Ca5LaZn6 in Cmmm by DFT-r2SCAN -> volume per atom 24.8 Å³ per atom
Na$_5$InS$_4$ in #11 by r2SCAN with spin–orbit coupling -> band gap E$_g$ including spin-orbit coupling (r2SCAN) 2.59 eV
BaDyFe$_4$O$_7$ in #1 by r2SCAN+U -> shortest Fe–O bond length 1.89 Å, shortest Dy–O bond length 2.24 Å, shortest Ba–O bond length 2.70 Å
Y$_6$PtSn$_2$ in #189 by DFT-r2SCAN -> G 29.0 GPa, E 75.8 GPa, Poisson ratio 0.31, density ρ 6.38 g/cm3, bulk modulus (K) 66.3 GPa, universal anisotropy 0.87
Y$_6$AsO$_{12}$ in #148 by DFT-r2SCAN -> plasma frequency 0.67 eV, RMS Fermi velocity 0.66 ×10⁵ m/s, interconnect figure of merit ρλ 78.8 ×10⁻¹⁶ Ω m², ω$_p$,min 0.53 eV, maximum plasma frequency 0.73 eV, ρλ product along the best axis 66.8 ×10⁻¹⁶ Ω m²
Cs$_2$LiNp$_3$O$_{12}$ in #166 by r2SCAN shifted to the HSE06 gap with spin–orbit coupling -> long-wavelength refractive index 2.09, electronic contribution to the dielectric constant 4.37, refractive index at 589 nm 2.23, double refraction at long wavelengths 0.148, optical anisotropy Δn (589 nm) 0.271, direct absorption edge (α = 1 μm⁻¹) 2.56 eV
Ba4NiGa3 in Pmm2 by DFT-r2SCAN -> density of states at the Fermi level 0.73 per eV per atom
LaCo3Ge2 in P63/mmc by DFT-r2SCAN -> unscreened Drude plasma energy 2.94 eV, smallest principal value of unscreened ħω_p 1.96 eV, energy of the lowest plasmon mode 15.11 eV, −Re(ε)/Im(ε) at a wavelength of 633 nm 0.13, solar absorptance α$_s$ (opaque) 44 %, VLT (10 nm film) 32 %
GaTaO$_4$ in #30 by r2SCAN with spin–orbit coupling -> VB spin splitting 2 meV, spin-orbit-induced spin splitting in the conduction band 0.00 meV, spin-splitting coefficient α for conduction electrons 0.11 eV Å
LaCu$_3$Zn$_2$ in #63 by DFT-r2SCAN -> interband contribution to ε$_2$ at 0.5 eV 118, interband contribution to ε$_2$ at 0.75 eV 73, interband contribution to ε$_2$ at 1 eV 48, interband contribution to ε$_2$ at 1.25 eV 28, interband contribution to ε$_2$ at 1.5 eV 22, interband contribution to ε$_2$ at 2 eV 16
Y$_2$Pd$_2$Ga$_3$ in #12 by DFT-r2SCAN -> electric field gradient V$_{zz}$ at Y -2.56 ×10²¹ V/m², EFG asymmetry parameter η at the Y site 0.82, electric field gradient V$_{zz}$ at Pd -4.65 ×10²¹ V/m², EFG asymmetry parameter η at the Pd site 0.99, magnitude of C$_Q$(Pd) 74.2 MHz, highest nuclear quadrupole resonance frequency of palladium 19.7 MHz
Ta2CoNi6 in C2/m by DFT-r2SCAN -> plasma frequency 2.53 eV, RMS Fermi velocity 1.99 ×10⁵ m/s, interconnect figure of merit ρλ 17.4 ×10⁻¹⁶ Ω m², ω$_p$,min 1.82 eV, maximum plasma frequency 2.98 eV, ρλ product along the best axis 13.9 ×10⁻¹⁶ Ω m²
HfTe$_2$ in #166 by r2SCAN+rVV10 -> interband contribution to ε$_2$ at 3 eV 3.8, interband contribution to ε$_2$ at 5 eV 9.5
LaAsO$_3$ in #160 by DFT-r2SCAN -> distance to the convex hull 136 meV atom⁻¹, cohesion energy 5.60 eV atom⁻¹, density ρ 4.31 g/cm3
Fr$_2$TlScBr$_6$ in #225 by r2SCAN+rVV10 -> electric field gradient V$_{zz}$ at Fr 0.00 ×10²¹ V/m², electric field gradient V$_{zz}$ at Tl 0.00 ×10²¹ V/m², electric field gradient V$_{zz}$ at Sc 0.00 ×10²¹ V/m², electric field gradient V$_{zz}$ at Br 13.2 ×10²¹ V/m², EFG asymmetry parameter η at the Br site 0.00, magnitude of C$_Q$(Br) 98.7 MHz
CaAu$_2$GaGe in #129 by DFT-r2SCAN -> magnitude of C$_Q$(Ga) 7.96 MHz, highest nuclear quadrupole resonance frequency of gallium 3.98 MHz, electric field gradient V$_{zz}$ at Ge 1.04 ×10²¹ V/m², EFG asymmetry parameter η at the Ge site 0.00, magnitude of C$_Q$(Ge) 4.91 MHz, highest nuclear quadrupole resonance frequency of germanium 0.819 MHz
Heusler Cu$_2$ZnAl by DFT-r2SCAN -> second-order elastic constant C$_{11}$ 158 GPa, second-order elastic constant C$_{12}$ 127 GPa, second-order elastic constant C$_{44}$ 115 GPa
Cu$_2$GeSeS$_2$ in #44 by DFT-r2SCAN -> G 34.0 GPa, E 88.7 GPa, Poisson ratio 0.31, density ρ 4.91 g/cm3, bulk modulus (K) 76.5 GPa, universal anisotropy 0.77
Cs$_2$AuI$_4$ in #123 by DFT-HSE06 -> calculated lowest direct bandgap 1.04 eV, calculated E$_g$ (with SOC) 0.90 eV
SrAu2Ga in Pnma by DFT-r2SCAN -> bulk resistivity times mean free path along the axis where the product is largest 59.9 ×10⁻¹⁶ Ω m²
FeCr$_2$IrO$_8$ in #65 by DFT-HSE06 -> maximum absolute site-projected moment within Fe spheres 3.99 μ_B, maximum absolute site-projected moment within Cr spheres 1.78 μ_B, maximum absolute site-projected moment within Ir spheres 0.83 μ_B, maximum absolute site-projected moment within O spheres 0.26 μ_B
Ni$_5$Nb(PO$_4$)$_6$ in #146 by r2SCAN+U shifted to the HSE06 gap -> long-wavelength refractive index 2.37, electronic contribution to the dielectric constant 5.63, refractive index at 589 nm 1.48, double refraction at long wavelengths 0.309, optical anisotropy Δn (589 nm) 0.031, direct absorption edge (α = 1 μm⁻¹) 1.15 eV
KZnGaBr$_4$ in #11 by r2SCAN+rVV10 shifted to the HSE06 gap -> long-wavelength refractive index 1.94, electronic contribution to the dielectric constant 3.77, refractive index at 589 nm 2.01, double refraction at long wavelengths 0.074, optical anisotropy Δn (589 nm) 0.086, ν$_d$ 20
NiPt$_3$ in #59 by DFT-r2SCAN -> minimum Pt–Pt interatomic distance 2.65 Å, shortest Ni–Pt bond length 2.68 Å